Computed values

Cr2Nb2HfN5 [Imm2]
functional: HSE06
density of states within about 0.2 eV of the Fermi level: 0.290 states/eV per atom
spin polarisation near the Fermi level: -15.84 %
largest spin moment on one atom: 2.758 μB